Relaxed structures from a DFT study of O on Si's site at the double Shockley stacking fault (6,2) on (0001) in SiC (P63mc); 4H polytype

They can include metastable forms, forms that only their symmetry keeps from distorting, and reference structures, such as a clean host or a free molecule. Many lattices were held, and may come from another functional. Learned potentials proposed many of the starting structures, and made any amorphous part.

A periodic cell with the fault and a point defect at one site (144 C, 1 O and 143 Si atoms), relaxed in r2SCAN:
288
Lattice="9.2277 -5.3276 0 0 10.6552 0 -1.538 0.8879 30.1994" pbc="T T T"
Si 4.614 -2.664 0.008
Si 7.689 -2.664 0.008
Si 0 0 0.008
Si 3.076 0 0.008
Si 6.152 0 0.008
Si 1.538 2.664 0.008
Si 4.614 2.664 0.009
Si 7.689 2.664 0.009
Si 0 5.328 0.008
Si 3.076 5.328 0.008
Si 6.152 5.328 0.008
Si 1.538 7.991 0.008
C 4.614 -2.664 1.895
C 7.689 -2.664 1.895
C 0 0 1.895
C 3.076 0 1.894
C 6.152 0 1.895
C 1.538 2.664 1.894
C 4.614 2.664 1.895
C 7.689 2.664 1.895
C -0.001 5.328 1.894
C 3.076 5.328 1.894
C 6.152 5.328 1.895
C 1.538 7.991 1.894
Si 7.689 -4.439 2.526
Si 3.076 -1.776 2.525
Si 6.152 -1.776 2.526
Si 1.538 0.888 2.525
Si 4.614 0.888 2.525
Si 7.689 0.888 2.526
Si -0.001 3.552 2.526
Si 3.076 3.552 2.526
Si 6.152 3.552 2.526
Si 1.538 6.215 2.525
Si 4.614 6.216 2.526
Si 0 8.879 2.525
C 7.688 -4.439 4.418
C 3.076 -1.776 4.417
C 6.152 -1.775 4.419
C 1.538 0.888 4.416
C 4.615 0.889 4.418
C 7.689 0.889 4.419
C -0.001 3.552 4.418
C 3.076 3.552 4.418
C 6.152 3.553 4.419
C 1.538 6.213 4.416
C 4.614 6.216 4.418
C 0 8.879 4.417
Si 4.614 -2.664 5.043
Si 7.689 -2.663 5.043
Si -0.001 0.001 5.038
Si 3.076 0.001 5.038
Si 6.151 0.001 5.044
Si 1.538 2.665 5.041
Si 4.614 2.665 5.043
Si 7.689 2.664 5.043
Si -0.002 5.327 5.042
Si 3.077 5.327 5.041
Si 6.152 5.328 5.044
Si 1.538 7.988 5.038
C 4.614 -2.663 6.93
C 7.689 -2.663 6.93
C -0.001 0.001 6.923
C 3.075 0.001 6.923
C 6.15 0.001 6.931
C 1.537 2.666 6.926
C 4.614 2.665 6.93
C 7.689 2.664 6.93
C -0.004 5.328 6.927
C 3.078 5.328 6.927
C 6.152 5.329 6.931
C 1.537 7.986 6.921
Si 1.537 9.761 7.54
Si 6.152 -3.551 7.564
Si 4.611 -0.887 7.559
Si 7.687 -0.887 7.564
Si 0.001 1.778 7.557
Si 3.074 1.778 7.557
Si 6.15 1.777 7.564
Si 1.537 4.445 7.556
Si 4.615 4.44 7.564
Si 7.691 4.44 7.559
Si -0.002 7.102 7.559
Si 3.077 7.102 7.559
C 0.003 1.775 9.45
C 3.072 1.775 9.449
C 1.537 4.451 9.443
C 1.537 9.751 9.42
C 6.153 -3.55 9.458
C 4.606 -0.886 9.455
C 7.683 -0.887 9.46
C 6.149 1.778 9.457
C 4.619 4.44 9.46
C 7.696 4.441 9.455
C -0.004 7.101 9.452
C 3.078 7.101 9.452
Si 0.024 -0.005 10.044
Si 3.05 -0.005 10.044
Si 4.612 -2.663 10.08
Si 7.693 -2.664 10.083
Si 6.139 0.002 10.083
Si 1.537 2.667 10.074
Si 4.609 2.663 10.083
Si 7.69 2.664 10.08
Si -0.004 5.327 10.083
Si 3.078 5.327 10.083
Si 6.163 5.33 10.083
Si 1.537 7.981 10.072
C 0.123 -0.047 11.93
C 2.952 -0.047 11.93
C 1.538 2.86 11.904
C 4.613 -2.658 11.967
C 7.697 -2.661 11.971
C 6.096 0.003 11.971
C 4.606 2.666 11.97
C 7.69 2.67 11.967
C -0.022 5.337 11.971
C 3.097 5.337 11.971
C 6.207 5.33 11.971
C 1.537 7.958 11.962
O 1.537 0.578 12.37
Si 7.774 -4.427 12.606
Si 6.146 -1.775 12.6
Si 4.528 0.901 12.606
Si 7.661 0.893 12.6
Si -0.006 3.555 12.61
Si 3.081 3.555 12.61
Si 6.157 3.553 12.6
Si 1.537 6.197 12.598
Si 4.642 6.22 12.6
Si 0.023 8.846 12.602
Si 3.052 8.846 12.602
C 7.705 -4.438 14.485
C 6.149 -1.773 14.485
C 4.598 0.89 14.485
C 7.681 0.89 14.485
C -0.006 3.56 14.493
C 3.082 3.56 14.493
C 6.153 3.555 14.485
C 1.538 6.211 14.484
C 4.622 6.218 14.485
C 0.004 8.874 14.482
C 3.071 8.874 14.482
C 1.538 0.893 14.699
Si 6.159 -3.55 15.109
Si 4.606 -0.888 15.11
Si 7.685 -0.884 15.116
Si 0 1.788 15.12
Si 3.075 1.788 15.12
Si 6.144 1.778 15.109
Si 1.538 4.438 15.117
Si 4.618 4.444 15.116
Si 7.697 4.44 15.11
Si -0.001 7.099 15.111
Si 3.077 7.099 15.111
Si 1.538 9.763 15.117
C 6.154 -3.549 16.998
C 4.611 -0.887 16.997
C 7.686 -0.885 17.002
C -0.007 1.785 17.019
C 3.083 1.785 17.019
C 6.149 1.778 16.998
C 1.538 4.44 17.003
C 4.618 4.443 17.002
C 7.693 4.441 16.997
C -0.001 7.101 16.999
C 3.077 7.101 16.998
C 1.538 9.757 17.014
Si 4.613 -2.663 17.624
Si 7.685 -2.658 17.635
Si 0.002 0.002 17.629
Si 3.073 0.002 17.628
Si 6.148 0.003 17.626
Si 1.538 2.665 17.633
Si 4.618 2.669 17.635
Si 7.69 2.665 17.624
Si -0.001 5.327 17.628
Si 3.077 5.327 17.628
Si 6.155 5.33 17.626
Si 1.538 7.986 17.632
C 4.614 -2.663 19.513
C 7.687 -2.66 19.521
C 0 0.001 19.517
C 3.076 0 19.517
C 6.15 0.002 19.514
C 1.538 2.666 19.521
C 4.617 2.667 19.521
C 7.69 2.665 19.512
C -0.001 5.328 19.515
C 3.077 5.328 19.515
C 6.154 5.329 19.514
C 1.538 7.988 19.518
Si 7.69 -4.438 20.142
Si 3.076 -1.776 20.141
Si 6.15 -1.773 20.142
Si 1.538 0.889 20.142
Si 4.614 0.89 20.142
Si 7.689 0.889 20.139
Si -0.001 3.553 20.143
Si 3.077 3.553 20.143
Si 6.154 3.554 20.142
Si 1.538 6.214 20.142
Si 4.615 6.216 20.139
Si 0.001 8.879 20.141
C 7.69 -4.439 22.029
C 3.076 -1.776 22.027
C 6.151 -1.774 22.028
C 1.538 0.888 22.029
C 4.614 0.889 22.028
C 7.69 0.889 22.027
C 0 3.553 22.029
C 3.077 3.553 22.029
C 6.154 3.553 22.029
C 1.538 6.215 22.029
C 4.615 6.216 22.027
C 0 8.879 22.028
Si 6.152 -3.551 22.658
Si 1.538 -0.888 22.658
Si 4.613 -0.887 22.659
Si 7.689 -0.887 22.659
Si 0 1.777 22.659
Si 3.076 1.777 22.659
Si 6.152 1.777 22.658
Si 1.538 4.44 22.66
Si 4.615 4.441 22.659
Si 7.691 4.441 22.659
Si 0 7.104 22.658
Si 3.076 7.104 22.658
C 6.152 -3.551 24.551
C 1.538 -0.888 24.551
C 4.614 -0.887 24.551
C 7.689 -0.887 24.551
C 0 1.776 24.551
C 3.076 1.776 24.551
C 6.152 1.777 24.551
C 1.538 4.44 24.552
C 4.614 4.44 24.551
C 7.69 4.44 24.551
C 0 7.104 24.551
C 3.076 7.104 24.551
Si 7.69 -4.439 25.175
Si 3.076 -1.776 25.175
Si 6.152 -1.775 25.175
Si 1.538 0.888 25.175
Si 4.614 0.889 25.175
Si 7.69 0.889 25.175
Si 0 3.552 25.175
Si 3.076 3.552 25.175
Si 6.152 3.552 25.175
Si 1.538 6.216 25.175
Si 4.614 6.216 25.175
Si 0 8.88 25.175
C 7.69 -4.439 27.061
C 3.076 -1.776 27.061
C 6.152 -1.776 27.061
C 1.538 0.888 27.061
C 4.614 0.888 27.061
C 7.69 0.888 27.061
C 0 3.552 27.061
C 3.076 3.552 27.061
C 6.152 3.552 27.061
C 1.538 6.216 27.061
C 4.614 6.216 27.061
C 0 8.879 27.061
Si 4.614 -2.664 27.692
Si 7.69 -2.664 27.692
Si 0 0 27.692
Si 3.076 0 27.692
Si 6.152 0 27.692
Si 1.538 2.664 27.692
Si 4.614 2.664 27.692
Si 7.69 2.664 27.692
Si 0 5.328 27.692
Si 3.076 5.328 27.692
Si 6.152 5.328 27.692
Si 1.538 7.992 27.692
C 4.614 -2.664 29.584
C 7.69 -2.664 29.584
C 0 0 29.584
C 3.076 0 29.584
C 6.152 0 29.584
C 1.538 2.664 29.584
C 4.614 2.664 29.584
C 7.69 2.664 29.584
C 0 5.328 29.584
C 3.076 5.328 29.584
C 6.152 5.328 29.584
C 1.538 7.992 29.584

A periodic cell with the fault and a point defect at one site (144 C, 1 O and 143 Si atoms), relaxed in r2SCAN:
288
Lattice="9.2277 -5.3276 0 0 10.6552 0 -1.538 0.8879 30.1994" pbc="T T T"
Si 9.223 -5.323 0.007
Si 4.609 -2.659 0.007
Si 7.684 -2.659 0.007
Si 3.071 0.004 0.007
Si 6.146 0.004 0.007
Si 9.222 0.005 0.007
Si 1.533 2.668 0.007
Si 4.609 2.668 0.007
Si 7.684 2.668 0.007
Si 3.071 5.332 0.007
Si 6.146 5.332 0.007
Si 1.533 7.996 0.007
C 4.604 -2.656 1.893
C 7.68 -2.656 1.894
C -0.009 0.007 1.894
C 3.067 0.007 1.894
C 6.142 0.007 1.893
C 1.529 2.671 1.893
C 4.604 2.67 1.894
C 7.68 2.671 1.894
C -0.01 5.335 1.894
C 3.067 5.335 1.894
C 6.142 5.335 1.894
C 1.529 7.999 1.893
Si 7.68 -4.432 2.526
Si 3.066 -1.768 2.527
Si 6.141 -1.768 2.527
Si 1.528 0.895 2.526
Si 4.603 0.895 2.527
Si 7.678 0.895 2.527
Si -0.01 3.559 2.526
Si 3.066 3.559 2.526
Si 6.141 3.559 2.526
Si 1.527 6.224 2.526
Si 4.604 6.225 2.526
Si -0.01 8.886 2.526
C 7.676 -4.43 4.419
C 3.061 -1.765 4.421
C 6.137 -1.765 4.42
C 1.524 0.897 4.419
C 4.598 0.897 4.421
C 7.672 0.896 4.42
C -0.014 3.561 4.418
C 3.062 3.562 4.419
C 6.136 3.562 4.419
C 1.523 6.226 4.419
C 4.599 6.229 4.42
C -0.015 8.888 4.418
Si 7.674 -2.653 5.044
Si 4.598 -2.65 5.05
Si -0.014 0.009 5.044
Si 3.06 0.01 5.047
Si 1.524 2.674 5.044
Si 4.598 2.674 5.046
Si 7.674 2.673 5.043
Si -0.017 5.338 5.043
Si 3.062 5.339 5.043
Si 6.136 5.339 5.043
Si 1.523 8.003 5.046
Si 6.133 0.009 5.05
C 7.67 -2.65 6.928
C 4.594 -2.644 6.941
C -0.018 0.011 6.93
C 3.055 0.014 6.935
C 6.126 0.01 6.941
C 1.521 2.676 6.93
C 4.594 2.674 6.934
C 7.67 2.674 6.927
C -0.022 5.341 6.927
C 3.059 5.342 6.927
C 6.13 5.342 6.927
C 1.52 8.006 6.934
Si 6.132 -3.537 7.564
Si 1.52 -0.873 7.57
Si 4.582 -0.868 7.587
Si 7.669 -0.875 7.564
Si -0.02 1.789 7.558
Si 3.055 1.786 7.57
Si 6.133 1.788 7.566
Si 1.518 4.456 7.554
Si 4.594 4.451 7.562
Si 7.667 4.451 7.554
Si -0.019 7.117 7.562
Si 3.057 7.117 7.566
C -0.022 1.79 9.444
C 7.658 4.449 9.439
C 1.516 4.464 9.438
C 6.128 -3.535 9.456
C 1.514 -0.872 9.467
C 4.565 -0.858 9.503
C 7.665 -0.874 9.456
C 3.052 1.791 9.467
C 6.132 1.788 9.458
C 4.591 4.45 9.454
C -0.019 7.12 9.454
C 3.057 7.118 9.457
Si 7.671 -2.651 10.077
Si 4.59 -2.648 10.089
Si -0.023 0.019 10.069
Si 3.006 0.042 10.146
Si 6.128 0.015 10.089
Si 1.512 2.677 10.069
Si 4.596 2.676 10.086
Si 7.671 2.678 10.08
Si -0.02 5.343 10.077
Si 3.055 5.339 10.08
Si 6.13 5.34 10.077
Si 1.52 8.004 10.086
C 1.528 2.865 11.892
C -0.178 10.566 11.892
C 4.601 -2.65 11.974
C 7.672 -2.652 11.962
C 6.135 0.006 11.974
C 4.609 2.671 11.973
C 7.673 2.662 11.966
C -0.02 5.346 11.962
C 3.071 5.346 11.966
C 6.127 5.338 11.962
C 1.53 7.995 11.973
C 3.05 0.017 12.107
Si 7.679 -4.426 12.583
Si 6.143 -1.769 12.594
Si 4.626 0.912 12.628
Si 7.678 0.894 12.595
Si -0.016 3.556 12.583
Si 3.075 3.559 12.593
Si 6.149 3.562 12.592
Si 1.529 6.215 12.592
Si 4.604 6.225 12.595
Si -0.005 8.879 12.593
Si 3.063 8.859 12.628
O 1.81 0.733 12.823
C 1.653 0.823 14.414
C 7.708 -4.447 14.465
C 6.166 -1.782 14.48
C 4.655 0.886 14.5
C 7.708 0.88 14.482
C 0.017 3.542 14.464
C 3.094 3.546 14.479
C 6.169 3.548 14.48
C 1.551 6.205 14.48
C 4.631 6.206 14.482
C 3.1 8.847 14.5
C 0.015 8.87 14.479
Si 0.045 1.751 15.022
Si 6.172 -3.559 15.102
Si 4.635 -0.898 15.113
Si 7.708 -0.899 15.102
Si 3.13 1.775 15.1
Si 6.184 1.774 15.116
Si 1.553 4.428 15.1
Si 4.633 4.433 15.106
Si 7.709 4.435 15.1
Si 0.017 7.093 15.106
Si 3.095 7.079 15.116
Si 1.567 9.723 15.1
C 0.044 1.753 16.94
C 6.173 -3.562 16.987
C 1.559 -0.897 16.986
C 4.634 -0.898 16.996
C 7.711 -0.898 16.987
C 3.096 1.765 16.986
C 6.175 1.769 16.999
C 1.554 4.43 16.989
C 4.631 4.431 16.993
C 7.708 4.433 16.988
C 0.018 7.096 16.993
C 3.095 7.089 16.999
Si 4.634 -2.675 17.619
Si 7.721 -2.68 17.594
Si 0.022 -0.01 17.605
Si 3.095 -0.009 17.616
Si 6.173 -0.01 17.619
Si 1.559 2.653 17.605
Si 4.635 2.656 17.619
Si 7.71 2.658 17.621
Si 0.018 5.319 17.617
Si 3.093 5.315 17.621
Si 6.17 5.319 17.617
Si 1.557 7.98 17.619
C 4.631 -2.672 19.505
C 7.713 -2.676 19.489
C 0.017 -0.006 19.496
C 3.092 -0.007 19.504
C 6.169 -0.008 19.505
C 1.553 2.655 19.496
C 4.628 2.656 19.506
C 7.706 2.659 19.507
C 0.015 5.321 19.505
C 3.09 5.319 19.507
C 6.167 5.32 19.504
C 1.554 7.985 19.506
Si 7.706 -4.447 20.126
Si 3.092 -1.783 20.131
Si 6.172 -1.786 20.125
Si 1.552 0.881 20.128
Si 4.629 0.88 20.131
Si 7.705 0.882 20.132
Si 0.016 3.544 20.126
Si 3.089 3.543 20.13
Si 6.166 3.545 20.132
Si 1.552 6.209 20.132
Si 4.628 6.208 20.132
Si 0.015 8.875 20.13
C 7.702 -4.444 22.015
C 3.088 -1.78 22.018
C 6.166 -1.782 22.014
C 1.549 0.884 22.016
C 4.625 0.883 22.018
C 7.701 0.884 22.019
C 0.011 3.547 22.015
C 3.086 3.546 22.017
C 6.162 3.547 22.019
C 1.549 6.212 22.019
C 4.625 6.211 22.019
C 0.011 8.876 22.017
Si 6.163 -3.556 22.649
Si 1.549 -0.891 22.65
Si 4.626 -0.893 22.648
Si 7.701 -0.892 22.649
Si 0.01 1.772 22.648
Si 3.086 1.771 22.65
Si 1.548 4.435 22.649
Si 7.7 4.436 22.649
Si 6.162 1.772 22.65
Si 4.623 4.435 22.65
Si 0.01 7.1 22.65
Si 3.086 7.099 22.65
C 6.158 -3.553 24.542
C 1.544 -0.889 24.543
C 4.621 -0.89 24.542
C 7.696 -0.89 24.542
C 0.006 1.774 24.542
C 3.082 1.774 24.543
C 6.158 1.774 24.543
C 1.544 4.438 24.542
C 4.619 4.438 24.543
C 7.695 4.438 24.542
C 0.006 7.103 24.543
C 3.082 7.102 24.543
Si 7.695 -4.441 25.168
Si 3.082 -1.777 25.168
Si 6.157 -1.777 25.168
Si 1.543 0.887 25.168
Si 4.619 0.886 25.168
Si 7.695 0.887 25.168
Si 0.005 3.551 25.168
Si 3.081 3.55 25.168
Si 6.157 3.551 25.168
Si 1.543 6.214 25.168
Si 4.619 6.214 25.168
Si 0.005 8.879 25.168
C 7.691 -4.438 27.055
C 3.077 -1.775 27.055
C 6.153 -1.775 27.055
C 1.539 0.889 27.055
C 4.615 0.889 27.055
C 7.691 0.889 27.055
C 0.001 3.553 27.055
C 3.077 3.553 27.055
C 6.153 3.553 27.055
C 1.539 6.217 27.055
C 4.615 6.217 27.055
C 0.001 8.881 27.055
Si 4.614 -2.662 27.688
Si 7.69 -2.662 27.688
Si 0 0.002 27.688
Si 3.076 0.002 27.688
Si 6.152 0.002 27.688
Si 1.538 2.665 27.688
Si 4.614 2.665 27.688
Si 7.69 2.665 27.688
Si 0 5.329 27.688
Si 3.076 5.329 27.688
Si 6.152 5.329 27.688
Si 1.538 7.993 27.688
C 4.609 -2.66 29.581
C 7.685 -2.66 29.581
C -0.004 0.004 29.581
C 3.071 0.004 29.58
C 6.147 0.004 29.581
C 1.533 2.668 29.581
C 4.609 2.668 29.58
C 7.685 2.668 29.581
C -0.004 5.332 29.581
C 3.071 5.332 29.581
C 6.147 5.332 29.581
C 1.534 7.996 29.58

A periodic cell with the fault and a point defect at one site (144 C, 1 O and 143 Si atoms), relaxed in r2SCAN:
288
Lattice="9.2277 -5.3276 0 0 10.6552 0 -1.538 0.8879 30.1994" pbc="T T T"
Si 4.618 -2.662 0.009
Si 7.693 -2.662 0.009
Si 0.003 0.002 0.009
Si 3.079 0.002 0.009
Si 6.155 0.002 0.009
Si 1.541 2.665 0.009
Si 4.618 2.666 0.009
Si 7.693 2.666 0.009
Si 0.004 5.33 0.009
Si 3.079 5.329 0.009
Si 6.156 5.329 0.009
Si 1.541 7.993 0.009
C 4.622 -2.659 1.896
C 7.698 -2.66 1.895
C 0.008 0.004 1.895
C 3.084 0.004 1.895
C 6.16 0.005 1.896
C 1.546 2.668 1.895
C 4.622 2.669 1.896
C 7.698 2.669 1.895
C 0.008 5.333 1.896
C 3.084 5.332 1.896
C 6.161 5.332 1.895
C 1.546 7.996 1.895
Si 7.699 -4.435 2.529
Si 3.085 -1.771 2.528
Si 6.161 -1.771 2.528
Si 1.546 0.893 2.528
Si 4.622 0.893 2.528
Si 7.699 0.895 2.529
Si 0.008 3.557 2.528
Si 3.084 3.557 2.528
Si 6.161 3.557 2.529
Si 1.547 6.221 2.528
Si 4.624 6.22 2.528
Si 0.009 8.885 2.529
C 7.703 -4.433 4.423
C 3.089 -1.769 4.421
C 6.166 -1.768 4.421
C 1.55 0.895 4.421
C 4.626 0.895 4.42
C 7.703 0.899 4.422
C 0.012 3.56 4.421
C 3.088 3.559 4.421
C 6.166 3.559 4.422
C 1.552 6.224 4.421
C 4.63 6.221 4.421
C 0.013 8.888 4.423
Si 4.628 -2.657 5.045
Si 7.704 -2.656 5.048
Si 0.014 0.008 5.049
Si 3.089 0.007 5.046
Si 6.166 0.009 5.045
Si 1.55 2.671 5.046
Si 4.628 2.672 5.045
Si 0.013 5.337 5.045
Si 3.091 5.336 5.045
Si 1.551 8 5.048
Si 7.704 2.675 5.052
Si 6.169 5.334 5.052
C 4.632 -2.657 6.929
C 7.708 -2.656 6.936
C 0.02 0.011 6.937
C 3.093 0.008 6.931
C 6.172 0.012 6.929
C 1.554 2.674 6.932
C 4.633 2.674 6.93
C 7.709 2.68 6.943
C 0.016 5.339 6.929
C 3.096 5.339 6.929
C 6.176 5.335 6.942
C 1.554 8.003 6.936
Si 6.17 -3.543 7.568
Si 1.554 -0.876 7.571
Si 4.635 -0.88 7.556
Si 7.708 -0.879 7.564
Si 0.019 1.783 7.571
Si 3.095 1.787 7.559
Si 6.171 1.788 7.566
Si 4.634 4.45 7.566
Si 1.556 4.454 7.556
Si 7.72 4.457 7.588
Si 0.017 7.113 7.568
Si 3.093 7.115 7.564
C 4.644 -0.881 9.44
C 3.097 1.788 9.446
C 1.559 4.462 9.441
C 6.171 -3.542 9.459
C 1.561 -0.875 9.469
C 7.711 -0.88 9.456
C 0.024 1.789 9.469
C 6.174 1.791 9.458
C 4.638 4.451 9.458
C 7.737 4.467 9.504
C 0.018 7.115 9.459
C 3.094 7.117 9.456
Si 4.632 -2.652 10.081
Si 7.707 -2.655 10.088
Si 0.069 0.04 10.147
Si 3.098 0.016 10.07
Si 6.173 0.01 10.078
Si 1.564 2.675 10.071
Si 4.632 2.674 10.079
Si 7.713 2.677 10.091
Si 0.019 5.337 10.082
Si 3.095 5.34 10.078
Si 6.175 5.341 10.091
Si 1.555 8.001 10.087
C 3.253 -0.091 11.894
C 1.547 2.862 11.894
C 4.629 -2.669 11.968
C 7.694 -2.659 11.975
C 6.175 0.008 11.963
C 4.631 2.673 11.964
C 7.701 2.675 11.975
C 0.004 5.342 11.968
C 3.095 5.344 11.964
C 6.167 5.332 11.975
C 1.544 7.992 11.975
C 0.025 0.014 12.108
Si 7.677 -4.418 12.63
Si 3.08 -1.779 12.595
Si 6.153 -1.768 12.593
Si 4.624 0.9 12.585
Si 7.699 0.895 12.596
Si 0 3.556 12.595
Si 3.091 3.554 12.585
Si 6.16 3.556 12.596
Si 1.545 6.212 12.594
Si 4.624 6.22 12.596
Si 0.012 8.857 12.63
O 1.266 0.73 12.826
C 1.422 0.821 14.416
C 6.133 -1.782 14.482
C 4.595 0.878 14.466
C 7.671 0.875 14.483
C -0.018 3.544 14.48
C 3.058 3.539 14.466
C 6.137 3.543 14.481
C 1.523 6.202 14.482
C 4.594 6.205 14.483
C 7.647 6.211 14.501
C -0.025 8.844 14.501
C 3.06 8.867 14.48
Si 3.03 1.749 15.024
Si 4.594 -0.895 15.102
Si 7.67 -0.898 15.107
Si -0.055 1.773 15.102
Si 6.13 1.766 15.103
Si 1.522 4.426 15.102
Si 4.595 4.426 15.103
Si 7.668 4.427 15.115
Si -0.02 7.076 15.117
Si 3.058 7.091 15.107
Si 6.118 7.099 15.117
Si 1.508 9.721 15.102
C 3.031 1.75 16.942
C 4.595 -0.898 16.99
C 7.671 -0.9 16.994
C -0.021 1.763 16.988
C 6.13 1.763 16.989
C 1.52 4.427 16.99
C 4.592 4.426 16.988
C 7.669 4.427 16.998
C -0.02 7.086 17
C 3.056 7.093 16.994
C 6.127 7.094 17
C 1.516 9.755 16.988
Si 7.667 -2.675 17.621
Si 3.053 -0.013 17.606
Si 6.132 -0.012 17.618
Si 1.516 2.65 17.607
Si 4.582 2.645 17.595
Si 7.668 2.65 17.621
Si -0.018 5.312 17.623
Si 3.057 5.316 17.618
Si 6.129 5.315 17.621
Si 1.518 7.977 17.621
Si 4.592 7.983 17.623
Si -0.021 10.643 17.618
C 7.674 -2.675 19.507
C 3.058 -0.008 19.498
C 6.136 -0.01 19.506
C 4.589 2.649 19.49
C 1.522 2.652 19.498
C 7.672 2.653 19.507
C -0.015 5.316 19.509
C 3.06 5.318 19.506
C 6.133 5.317 19.507
C 1.521 7.982 19.507
C 4.596 7.983 19.509
C -0.017 10.645 19.505
Si 6.136 -1.785 20.134
Si 1.523 0.878 20.129
Si 4.596 0.877 20.128
Si 7.674 0.877 20.134
Si -0.014 3.54 20.132
Si 3.059 3.541 20.128
Si 6.131 3.539 20.126
Si 1.523 6.206 20.134
Si 4.597 6.207 20.134
Si 7.673 6.205 20.133
Si -0.017 8.87 20.133
Si 3.059 8.872 20.132
C 6.14 -1.783 22.02
C 1.526 0.881 22.017
C 4.601 0.881 22.016
C 7.678 0.88 22.02
C -0.011 3.543 22.019
C 3.064 3.543 22.016
C 6.137 3.543 22.015
C 1.526 6.208 22.02
C 4.601 6.208 22.02
C 7.677 6.207 22.019
C -0.013 8.872 22.019
C 3.063 8.873 22.019
Si 7.676 4.432 22.65
Si 4.602 -0.894 22.651
Si 7.679 -0.895 22.652
Si -0.011 1.768 22.651
Si 3.065 1.769 22.65
Si 6.14 1.768 22.65
Si 1.527 4.432 22.651
Si 4.601 4.432 22.65
Si -0.011 7.096 22.652
Si 3.064 7.097 22.651
Si 6.14 7.096 22.652
Si 1.526 9.761 22.651
C 4.606 -0.892 24.544
C 7.683 -0.893 24.545
C -0.007 1.771 24.544
C 3.069 1.771 24.544
C 6.144 1.771 24.543
C 1.531 4.435 24.544
C 4.606 4.435 24.544
C 7.682 4.435 24.543
C -0.007 7.099 24.544
C 3.069 7.1 24.544
C 6.145 7.099 24.545
C 1.53 9.763 24.544
Si 6.145 -1.78 25.17
Si 1.532 0.884 25.17
Si 4.607 0.884 25.17
Si 7.683 0.884 25.17
Si -0.006 3.548 25.17
Si 3.069 3.547 25.17
Si 6.145 3.547 25.169
Si 1.532 6.211 25.17
Si 4.607 6.211 25.17
Si 7.683 6.211 25.17
Si -0.007 8.875 25.17
Si 3.069 8.876 25.17
C 6.149 -1.778 27.057
C 1.536 0.886 27.057
C 4.612 0.886 27.057
C 7.687 0.886 27.057
C -0.002 3.55 27.057
C 3.074 3.55 27.057
C 6.149 3.55 27.056
C 1.536 6.214 27.057
C 4.612 6.214 27.057
C 7.688 6.214 27.056
C -0.002 8.878 27.056
C 3.074 8.878 27.057
Si 7.688 -2.665 27.689
Si 3.075 -0.001 27.69
Si 6.15 -0.001 27.69
Si 1.537 2.662 27.69
Si 4.612 2.663 27.69
Si 7.688 2.663 27.689
Si -0.002 5.326 27.689
Si 3.074 5.326 27.689
Si 6.15 5.326 27.689
Si 1.537 7.99 27.69
Si 4.612 7.99 27.689
Si -0.001 10.654 27.689
C 4.617 -2.663 29.582
C 7.692 -2.663 29.582
C 0.003 0.001 29.582
C 3.079 0.001 29.583
C 6.155 0.001 29.583
C 1.541 2.665 29.583
C 4.617 2.665 29.583
C 7.693 2.665 29.582
C 0.003 5.329 29.583
C 3.079 5.329 29.582
C 6.155 5.329 29.582
C 1.541 7.993 29.583
